Ru diffusion along the coincidence interface of Rh(111) with Ti-terminated TiN(111), matched at 16:13 surface cells, rotated by 13.9°, TiN strained by -0.4% and -0.4% by r2SCAN (remark: this method missed its lab check; an idealized interface; metastable, as the host can rebuild around the defect) → energy of the pair of substitutional Ru and a vacancy on Rh sites above the most stable state of Ru there 1.40 eV